{"compound": "hexagonal Ta5P6", "space_group": "P63/mcm, No. 193", "system": "+1.5% biaxial strain in the (10-10) plane", "method": "MACE-MPA-0 (machine-learned potential)", "strain energy [meV atom⁻¹]": 5.036, "average in-plane stress (tensile positive) [GPa]": 3.226}
{"compound": "rhombohedral B6N5P", "space_group": "R32, No. 155", "system": "at 4 GPa", "method": "GGA-PBEsol", "computed bandgap [eV]": 1.58}
{"compound": "orthorhombic Co2GeSi", "space_group": "Pmn21, No. 31", "method": "GGA-PBE", "density ρ [g cm⁻³]": 7.310, "avg. NN distance rNN [Å]": 2.312, "a-axis length [Å]": 2.999, "cell length b [Å]": 5.462, "c-axis length [Å]": 6.063, "mean Co-site bond distance (CN = 10) [Å]": 2.548}
{"compound": "cubic LiMg2Ag", "space_group": "Fm-3m, No. 225", "system": "-0.75% uniaxial strain along [111]", "method": "MACE-MPA-0 (machine-learned potential)", "strain energy [meV atom⁻¹]": 0.294, "uniaxial stress (+ tensile, − compressive) [GPa]": -0.682}